Computed values

Q: What does rev-vdW-DF2 give for the transition state for O diffusion into the stepped Rh(211) surface (the most weakly bound atom of an adsorbed layer of 5.6 O atoms/nm² (4 per cell), with the others left on the surface, between its most stable site up to 2.15 Å deep and that 2.15 to 4.3 Å deep)?
A: The signed vertical distance of O above the clean slab's top atoms is -2.83 Å, the nearest-neighbor O–Rh distance is 1.88 Å, the shortest distance from this oxygen atom to another oxygen atom of the layer is 3.89 Å and the q$_{Bader}$(O) is -0.83 e.

Task: estimate the rev-vdW-DF2 result for subsurface interstitial O under the Mo/Si-terminated tetragonal MoSi$_2$(110) surface (1.9 O atoms/nm², most stable site 2.15 to 4.3 Å deep).
Answer: signed vertical distance of O above the clean slab's top atoms -3.36 Å, nearest-neighbor O–Si distance 1.80 Å, nearest-neighbor O–Mo distance 2.07 Å and q$_{Bader}$(O) -1.60 e